When bis(acetylacetonato)dioxomolybdenum adsorbed on a-Ta2O5 with a surface OH coverage of 4.7 per nm² (A = 1.27 nm² per cell) is calculated with transition-state theory on optB88-vdW//r2SCAN+rVV10 (remark: not checked against measurements; one patch of a glass that a learned potential made; the slab has a lower form), the activation energy for molecular desorption from the Arrhenius equation at 250 °C is 1.99 eV, the common logarithm of k_des in s⁻¹ for the molecularly adsorbed species leaving intact at 150 °C is -2.1, the common logarithm of k_des in s⁻¹ for the molecularly adsorbed species leaving intact at 250 °C is 2.5, the common logarithm of k_des in s⁻¹ for the molecularly adsorbed species leaving intact at 350 °C is 5.5 and the common logarithm of k_des in s⁻¹ for the molecularly adsorbed species leaving intact at 450 °C is 7.7. When dichlorobis(cyclopentadienyl)hafnium adsorbed on a full inhibitor layer of acetic acid (bound by AcOH + NH2* → C2H3O2* + NH3; 4.3 per nm²) on amorphous Si3N4 with 4.3 NH2 and 4.3 NH per nm² (1.16 nm² cell) is calculated with transition-state theory on HSE06-D3(BJ)//r2SCAN+rVV10 (remark: not checked against measurements; one patch of a glass that a learned potential made; the slab has a lower form; with estimated vibrations), the activation energy for molecular desorption from the Arrhenius equation at 250 °C is 0.85 eV, the common logarithm of k_des in s⁻¹ for the molecularly adsorbed species leaving intact at 150 °C is 7.5, the common logarithm of k_des in s⁻¹ for the molecularly adsorbed species leaving intact at 250 °C is 9.4 and the common logarithm of k_des in s⁻¹ for the molecularly adsorbed species leaving intact at 350 °C is 10.7. When (cyclopentadienyl)trimethoxohafnium adsorbed on amorphous SiO2 with 4.1 OH per nm² (1.45 nm² cell) is calculated with transition-state theory on optB88-vdW//r2SCAN+rVV10 (remark: not checked against measurements; one patch of a glass that a learned potential made; the slab has a lower form), the activation energy for molecular desorption from the Arrhenius equation at 250 °C is 1.57 eV, the common logarithm of k_des in s⁻¹ for the molecularly adsorbed species leaving intact at 150 °C is 3.4, the common logarithm of k_des in s⁻¹ for the molecularly adsorbed species leaving intact at 250 °C is 7.0, the common logarithm of k_des in s⁻¹ for the molecularly adsorbed species leaving intact at 350 °C is 9.4 and the common logarithm of k_des in s⁻¹ for the molecularly adsorbed species leaving intact at 450 °C is 11.1. We ran transition-state theory on r2SCAN+rVV10 on bis(diethylamino)silane adsorbed on a full inhibitor layer of aniline (bound by aniline → C6H6N* + ½ H2; 2.0 per nm²), less one molecule per cell, on pristine W(110) (A = 1.48 nm² per cell) (remark: not checked against measurements; with estimated vibrations) and found that its activation energy for molecular desorption from the Arrhenius equation at 250 °C is 4.12 eV, its base-10 logarithm of the Arrhenius A factor for non-dissociative desorption in s⁻¹ at 250 °C is 20.5, its common logarithm of k_des in s⁻¹ for the molecularly adsorbed species leaving intact at 150 °C is -28.7, its common logarithm of k_des in s⁻¹ for the molecularly adsorbed species leaving intact at 250 °C is -19.3 and its common logarithm of k_des in s⁻¹ for the molecularly adsorbed species leaving intact at 350 °C is -12.9. When MoO2Cl2 adsorbed on a full inhibitor layer of pyridine (bound by pyridine → pyridine*; 0.9 per nm²) on a-Al2O3 with a surface OH coverage of 7.2 per nm² (A = 1.11 nm² per cell) is calculated with transition-state theory on ωB97M-V//r2SCAN+rVV10 (remark: not checked against measurements; one patch of a glass that a learned potential made; the slab has a lower form; with estimated vibrations), the activation energy for molecular desorption from the Arrhenius equation at 400 °C is 1.68 eV, the common logarithm of k_des in s⁻¹ for the molecularly adsorbed species leaving intact at 250 °C is 1.0, the common logarithm of k_des in s⁻¹ for the molecularly adsorbed species leaving intact at 400 °C is 4.7 and the common logarithm of k_des in s⁻¹ for the molecularly adsorbed species leaving intact at 550 °C is 7.0. We ran transition-state theory on optB88-vdW//r2SCAN+rVV10 on HfCl4 adsorbed on a full inhibitor layer of ethanol (bound by EtOH + OH* → C2H5O* + H2O; 5.9 per nm²) on a-HfO2 with a surface OH coverage of 6.7 per nm² (A = 1.19 nm² per cell) (remark: not checked against measurements; one patch of a glass that a learned potential made; with estimated vibrations) and found that its activation energy for molecular desorption from the Arrhenius equation at 250 °C is 0.62 eV, its common logarithm of k_des in s⁻¹ for the molecularly adsorbed species leaving intact at 150 °C is 9.1, its common logarithm of k_des in s⁻¹ for the molecularly adsorbed species leaving intact at 250 °C is 10.5 and its common logarithm of k_des in s⁻¹ for the molecularly adsorbed species leaving intact at 350 °C is 11.5. When bis(cyclopentadienyl)ruthenium adsorbed on a full inhibitor layer of butanethiol (bound by BuSH → C4H9S* + ½ H2; 6.1 per nm²), less one molecule per cell, on pristine Cu(111) (A = 1.48 nm² per cell) is calculated with transition-state theory on r2SCAN+rVV10 (remark: not checked against measurements; with estimated vibrations), the activation energy for molecular desorption from the Arrhenius equation at 250 °C is 0.39 eV, the base-10 logarithm of the Arrhenius A factor for non-dissociative desorption in s⁻¹ at 250 °C is 16.3, the common logarithm of k_des in s⁻¹ for the molecularly adsorbed species leaving intact at 150 °C is 11.6 and the common logarithm of k_des in s⁻¹ for the molecularly adsorbed species leaving intact at 250 °C is 12.5. We ran transition-state theory on r2SCAN+rVV10 on TaCl5 adsorbed on a full inhibitor layer of aniline (bound by aniline → C6H6N* + ½ H2; 1.9 per nm²), less one molecule per cell, on pristine Ru(0001) (A = 1.57 nm² per cell) (remark: not checked against measurements; with estimated vibrations) and found that its activation energy for molecular desorption from the Arrhenius equation at 400 °C is 4.13 eV, its base-10 logarithm of the Arrhenius A factor for non-dissociative desorption in s⁻¹ at 400 °C is 18.0, its common logarithm of k_des in s⁻¹ for the molecularly adsorbed species leaving intact at 250 °C is -21.8, its common logarithm of k_des in s⁻¹ for the molecularly adsorbed species leaving intact at 400 °C is -12.9 and its common logarithm of k_des in s⁻¹ for the molecularly adsorbed species leaving intact at 550 °C is -7.3. We ran transition-state theory on rev-vdW-DF2//r2SCAN+rVV10 on H2 adsorbed on amorphous WO3 with 4.1 OH per nm² (a model of tungsten's native oxide), carrying the product of O-H* + Ru(EtCp)2 → O-Ru(EtCp)* + EtCpH (1.46 nm² cell) (remark: not checked against measurements; one patch of a glass that a learned potential made) and found that its activation energy for molecular desorption from the Arrhenius equation at 250 °C is 0.24 eV, its common logarithm of k_des in s⁻¹ for the molecularly adsorbed species leaving intact at 150 °C is 12.4 and its common logarithm of k_des in s⁻¹ for the molecularly adsorbed species leaving intact at 250 °C is 13.0. When MoCl5 adsorbed on a full inhibitor layer of acetylacetone (enol) (bound by Hacac → C5H7O2* + H*; 2.6 per nm²) on bare C54 TiSi2(001) surface (A = 1.57 nm² per cell) is calculated with transition-state theory on r2SCAN+rVV10 (remark: not checked against measurements; each molecule is taken to wait as the bound ion; the adsorbed precursor is ionized, so this holds only at about one per cell; the slab has a lower form; with estimated vibrations), the activation energy for molecular desorption from the Arrhenius equation at 400 °C is 2.21 eV, the base-10 logarithm of the Arrhenius A factor for non-dissociative desorption in s⁻¹ at 400 °C is 16.8, the common logarithm of k_des in s⁻¹ for the molecularly adsorbed species leaving intact at 250 °C is -4.5, the common logarithm of k_des in s⁻¹ for the molecularly adsorbed species leaving intact at 400 °C is 0.3 and the common logarithm of k_des in s⁻¹ for the molecularly adsorbed species leaving intact at 550 °C is 3.3. When WF6 adsorbed on model Ru native oxide: disordered RuO2 overlayer on Ru(0001), 3.8 OH per nm² (A = 1.57 nm² per cell) is calculated with transition-state theory on optB88-vdW//r2SCAN+rVV10 (remark: not checked against measurements; includes a rearrangement of the surface; its electronic state is in doubt; one patch of a glass that a learned potential made), the activation energy for molecular desorption from the Arrhenius equation at 250 °C is 0.90 eV, the common logarithm of k_des in s⁻¹ for the molecularly adsorbed species leaving intact at 150 °C is 6.7, the common logarithm of k_des in s⁻¹ for the molecularly adsorbed species leaving intact at 250 °C is 8.8, the common logarithm of k_des in s⁻¹ for the molecularly adsorbed species leaving intact at 350 °C is 10.2 and the common logarithm of k_des in s⁻¹ for the molecularly adsorbed species leaving intact at 450 °C is 11.1. When trimethylgallium adsorbed on a full inhibitor layer of aniline (bound by aniline → C6H6N* + ½ H2; 2.6 per nm²) on bare Mo(110) (1.54 nm² cell) is calculated with transition-state theory on optB88-vdW//r2SCAN+rVV10 (remark: not checked against measurements; with estimated vibrations), the activation energy for molecular desorption from the Arrhenius equation at 250 °C is 0.64 eV, the common logarithm of k_des in s⁻¹ for the molecularly adsorbed species leaving intact at 150 °C is 8.4, the common logarithm of k_des in s⁻¹ for the molecularly adsorbed species leaving intact at 250 °C is 9.9 and the common logarithm of k_des in s⁻¹ for the molecularly adsorbed species leaving intact at 350 °C is 10.9.